Calculated properties

compound; space group; case; functional; remark; result
Co₈N; Fm3̄m, #225; (111) surface, 4.1 Å thick film; r2SCAN; doubtful; spin polarisation near the Fermi level -85.75 %
Ti₃Pd₃Ge₂Si; P6̄2m, #189; (101̄0) surface, 17.0 Å thick film; HSE06; doubtful: it includes the strain energy of another functional's geometry; surface energy 2.1 J m-2
MgPbSe₂; R3m, #160; -; MACE-MPA-0 (machine-learned potential); -; frequency of the lowest Γ-point optical mode (negative values denote imaginary frequencies) 59.84 1/cm
scandium orthotantalate; P2/m, #10; atomically thin sheet, 3-layer slab; r2SCAN; -; conduction band minimum below the vacuum level 4.3 eV
Fr₂WOCl₅; I4mm, #107; (100) surface, 10.7 Å thick film; r2SCAN; -; work function Φ 4.5 eV
Ga3Al2SbN3As3; P31m; (10-10) surface, 15.4 Å film; HSEsol; -; conduction band minimum below the vacuum level 4.1 eV
Ga7PAs2Sb4; Imm2; neutral P-on-As antisite (site 1 of 2), 28-atom cell; r2SCAN; -; "average nearest-neighbor outward relaxation at the defect site -0.063 Å; largest displacement of a host atom 0.069 Å"
Al₃PAs₂; Pm, #6; neutral antisite P on the Al sublattice (PAl) (site 3 of 6), 48-atom supercell, referenced to the pure elements; MS1; doubtful: it includes the strain energy of another functional's geometry; energy of formation 3.4 eV
HfWTi₂O₈; Cmmm, #65; (010) surface, 10.0 Å thick film; HSE06; -; work function Φ 4.0 eV
AlGa₂B₃N₆; P31m, #157; -; HSE06@PBE; -; calculated band gap 5.1 eV
Mg₄ZrAg₅; P4/mmm, #123; (110) surface, 4.5 Å thick film; mBEEF; doubtful: it includes the strain energy of another functional's geometry; surface energy 1.0 J m-2
Cd₂BiSbO₆; R3, #146; -; TM; -; "hole conductivity effective mass (directional harmonic mean) 2.112 m₀; energy of mixing ΔE_mix (reference states: CdBiO₃ and CdSbO₃, both in space group R3) -140.2 meV/atom"